DFT results

Within LC-ωPBE-D3(BJ)/SMD//B3LYP-D4, aqueous-phase Si–Cl cleavage through HF attack on a Si(SiH₃)₃–Cl cluster representing silicon after halogen etching (associative pathway, 6 additional explicit waters, etchant concentration 1 mol/L) (remark: this method missed its lab check; rough, as its top isn't a saddle) is found to have a Gibbs energy of activation at 25 °C taken as the largest increase from the reactants or any preceding minimum of 36.5 kJ mol⁻¹ and a base-10 logarithm of the per-bond Eyring rate in s⁻¹ at 25 °C and an etchant concentration of 1 mol L⁻¹ of 6.4. Within ωB97M-V/SMD//B3LYP-D4, the aqueous oxidation of the Si-Si bond of Si(OH)3-SiH2BH3⁻ (a cluster model of boron-doped silicon) by H2O2 (3 further explicit waters, etchant at 1 mol/L, an alternative to the lowest path found, multistep oxidation) (remark: this method missed its lab check) is found to have a Gibbs energy of activation at 25 °C taken as the largest increase from the reactants or any preceding minimum of 125.2 kJ mol⁻¹. Within ωB97M-V/C-PCM//B3LYP-D4, In–O bond cleavage by H₃PO₄ in the indium silicate cluster model In(OH)₂(H₂O)-OSi(OH)₃ in aqueous solution (3 additional explicit waters, etchant concentration 1 mol/L, via initial coordination of the entering group to the metal) (remark: this method missed its lab check; the metal has fewer neighbors than in many solids, so may react far more easily than its film; the metal may hold too few waters; ωB97M-V's barriers on metals are below measured ones; forms with a further bridge, which can be much lower, were left out) is found to have a Gibbs energy of activation at 25 °C taken as the largest increase from the reactants or any preceding minimum of 36.1 kJ mol⁻¹ and a base-10 logarithm of the per-bond Eyring rate in s⁻¹ at 25 °C and an etchant concentration of 1 mol L⁻¹ of 6.5. Within ωB97M-V/SMD//B3LYP-D4, the aqueous cleavage of the Si-Si bond of SiH(OSiH3)2-SiH3 (a cluster model of silicon's native oxide) by HF with H3O⁺ (microsolvated by 3 additional waters, 1 M etchant with its components preassociated, direct no-adduct channel other than the lowest identified) (remark: this method missed its lab check) is found to have a Gibbs energy of activation at 25 °C taken as the largest increase from the reactants or any preceding minimum of 128.1 kJ mol⁻¹.